DFT results

We ran SCAN+rVV10 on rhombohedral Sn$_2$Ag$_2$Mg$_2$Sr (10-10) [#166] (6.8 Å thick layer) (remark: doubtful: it includes the strain energy of another functional's geometry) and found that its surface energy is 1.11 J/m².
We ran r2SCAN+D3(BJ) on a freestanding sheet of monoclinic TiHf$_2$S$_2$Se$_4$ [#12] (1L) and found that its E$_{vac}$ − E$_{VBM}$ is 5.86 eV.
We ran SOGGA on a neutral Mo-on-Ta antisite defect (MoTa) (next to 3 Co, 4 Mo and 1 Ru) in rhombohedral CoRuMo$_2$Ta$_4$ [#166] (32 atoms/cell) and found that its near-Fermi-level density of states (DOS, window half-width ≈ 0.4 eV) is 0.524 states/eV per atom, its spin polarisation of the electronic states near the Fermi level is 17.96 %, its total magnetization of the cell is 5.404 Bohr magnetons and its maximum local spin moment is 1.192 Bohr magnetons.
When NaMn3O6 [C2/m] is calculated with SOGGA, the magnetization M is 0.80 μ_B/atom.
We ran PET-OMat-S (machine-learned potential) on the (11-20) face of rhombohedral WB$_2$ (tungsten diboride) [#166] (6.0 Å thick layer) and found that its surface energy is 2.92 J/m².
We ran r2SCAN+rVV10 on Mn substituting for V in B2 VRu [Pm-3m] (1 in 16) (remark: doubtful: the cells may be in different spin or electronic states, so their differences needn't come from the stated change) and found that its near-Fermi-level density of states (DOS, window half-width ≈ 0.4 eV) is 0.952 states/eV per atom and its total magnetization of the cell is 14.96 Bohr magnetons.
When Zn-site Au (AuZn) (12-fold site) in monoclinic Zn$_8$Cu$_4$Ag [#12] (1/16 substitution) is calculated with PBEsol, the near-Fermi-level density of states (DOS, window half-width ≈ 0.4 eV) is 0.237 states/eV per atom.
We ran HSE06 on monoclinic BeRbI$_3$ (0 0 1) [#12] (6.0 Å thick layer) and found that its E$_{vac}$ − E$_{VBM}$ is 6.48 eV.
When O-site P (PO) (3-fold site) in orthorhombic copper germanate [#51] (1/24 substitution) is calculated with rVV10 (remark: not the ground state; doubtful), the total magnetization of the cell is 5 Bohr magnetons.
We ran BEEF-vdW on Hf substituting for Zn in spinel ZnGa2O4 [Fd-3m] (1 in 8) and found that its theoretical widest DOS gap near the Fermi level E$_F$ is 2.127 eV and its theoretical gap between the highest occupied and lowest unoccupied levels is 0.000 eV.
When orthorhombic ZnSbI [#63] is calculated with HSE06+D3, the unit-cell parameter a is 4.623 Å, the unit-cell edge length b is 21.67 Å, the unit cell dimension c is 4.165 Å, the theoretical density is 4.999 g/cm³, the average nearest-neighbor distance is 2.647 Å and the mean layer spacing is 10.84 Å.
When cubic AlCuPtTi (1 1 0) [#216] (4.3 Å thick layer) is calculated with optB88-vdW, the near-Fermi-level density of states (DOS, window half-width ≈ 0.2 eV) is 0.888 states/eV per atom.
We ran r2SCAN on alpha-rhombohedral boron (10-11) (4.0 Å thick layer) and found that its theoretical direct gap E$_g$,dir is 0.225 eV. Experimentally, B (amorphous) has a smallest direct gap of 1.38 eV (film, from spectral dependence of imaginary permittivity, optical constants).
When tetragonal BiMgBaF (1 0 0) [#129] (11.6 Å thick layer) is calculated with PET-MAD-S 1.6 (machine-learned potential), the surface energy is 0.66 J/m².
We ran MS0 on a neutral W monovacancy (v$_\text{W}$) (site 3 of 3) in trigonal VW$_3$S$_7$Te [#156] (vs. pure elements, 36 atoms/cell) (remark: doubtful: it includes the strain energy of another functional's geometry) and found that its E$_{form}$ is 5.86 eV.
When tetragonal Ga$_4$Ca (1 0 0) [#139] (8.6 Å thick layer) is calculated with r2SCAN+D3(BJ)-ATM, the near-Fermi-level density of states (DOS, window half-width ≈ 0.2 eV) is 0.376 states/eV per atom.